Computed values

near-surface diffusion of H away from the bulk in Si/Ti-terminated TiSi(210), axes b < c < a, 1.0 H atoms/nm², from its most stable site up to 2.15 Å deep to that on the surface by BEEF-vdW on rescaled rev-vdW-DF2 geometries (remark: not checked against measurements) -> zero-point-exclusive overall barrier height 0.39 eV
InF₃ (011̄2), ligand transfer F* + HCl → Cl* + HF, which hands Cl to a top In atom (originally bonded to 6 F), surface unit cell of 1.17 nm² by rev-vdW-DF2//r2SCAN+rVV10 (remark: r2SCAN+rVV10 missed its lab check on barriers; a more strongly bound state lies off this path) -> overall energy barrier, desorption included (largest energy rise from any state to any later state) 0.62 eV
inward migration of B at the ZrSi₂(021) surface with Si termination, axes c < a < b, 1.6 B atoms/nm², from the most stable surface site to the most stable site within 2.58 Å below the surface by RPBE on rescaled rev-vdW-DF2 geometries (remark: not checked against measurements; the saddle leads to a state with a displaced host atom) -> zero-point-exclusive overall barrier height 1.30 eV
InN(0001) with adsorbed H, reaction NH2(g) + H* → NH3(g) (abstraction by a radical) at a surface In atom, 75% H coverage of the top-layer atoms, lateral cell area 1.30 nm² by r2SCAN+rVV10 (remark: this method missed its lab check on barriers; its electronic state is in doubt; no saddle was found) -> overall activation energy, largest rise from any state to a later one, with desorption included 1.51 eV
F diffusion into the Rh(110) surface, F coverage 1.6 atoms/nm², from the most stable surface site to the most stable subsurface site up to 2.15 Å deep by RPBE on rescaled rev-vdW-DF2 geometries (remark: not checked against measurements; the saddle leads to a state with a displaced host atom) -> zero-point-exclusive overall barrier height 4.57 eV
near-surface diffusion of H away from the bulk in Co/Si-terminated CoSi₂(110), surface coverage of 9.9 H atoms per nm², 8 per supercell, most weakly adsorbed atom going from its most favorable site no deeper than 2.15 Å to its most favorable surface site, the rest left on the surface by RPBE on rescaled rev-vdW-DF2 geometries (remark: not checked against measurements; the saddle leads to a state with another adatom moved) -> zero-point-exclusive overall barrier height 0.08 eV
hydroxylated monoclinic HfO2(-111), with 2.3 terminal OH and 2.3 bridging OH per nm², reaction O-H* + Fe(iPr-amd)2 → O-Fe(iPr-amd)* + HiPr-amd (first ligand exchange; iPr-amd = N,N'-diisopropylacetamidinato), 1.31 nm² cell by RPBE//r2SCAN+rVV10 (remark: r2SCAN+rVV10 missed its lab check on barriers) -> overall activation energy, largest rise from any state to a later one, with desorption included 2.36 eV
B diffusion into the W(100) surface, B coverage 1.2 atoms/nm², from the most stable surface site to the most stable subsurface site up to 2.15 Å deep by BEEF-vdW on rescaled rev-vdW-DF2 geometries (remark: not checked against measurements; the saddle leads to a state with a displaced host atom) -> zero-point-exclusive overall barrier height 2.47 eV
inward migration of fluorine at the stepped (321) surface of molybdenum, F overlayer of areal density 10.8 nm⁻² (6 atoms per cell), most weakly held atom penetrating from its optimal site on the surface to its optimal site no more than 2.15 Å beneath it, remainder left adsorbed by BEEF-vdW on rescaled rev-vdW-DF2 geometries (remark: not checked against measurements; a lower route may have been missed) -> zero-point-exclusive overall barrier height 5.03 eV
O diffusion into the Ru(101̄0) surface, O overlayer of areal density 10.1 nm⁻² (7 atoms per cell), most weakly held atom penetrating from its optimal site on the surface to its optimal site no more than 2.15 Å beneath it, remainder left adsorbed by r2SCAN+rVV10 on rescaled rev-vdW-DF2 geometries (remark: not checked against measurements; a lower route may have been missed; the saddle leads to a state with another adatom moved) -> zero-point-exclusive overall barrier height 2.74 eV
subsurface S migration toward the (110) surface of Nb, areal density 1.6 S atoms/nm², from the strongest binding site no more than 2.15 Å below the surface to the strongest one on it by RPBE on rescaled rev-vdW-DF2 geometries (remark: not checked against measurements; a host atom moved far off its site) -> zero-point-exclusive overall barrier height 0.20 eV
hydroxylated (111) surface of bixbyite-type In₂O₃, bearing 3.4 bridging OH groups per square nanometre, reaction O-H* + SiH2(NEt2)2 → O-SiH2(NEt2)* + HNEt2 (first ligand exchange), surface cell area 1.78 nm² by HSE06-D3(BJ)//r2SCAN+rVV10 (remark: r2SCAN+rVV10 missed its lab check on barriers; no saddle was found; the barrier from the intact adsorbed state is unknown) -> overall activation energy, largest rise from any state to a later one, with desorption included 0.25 eV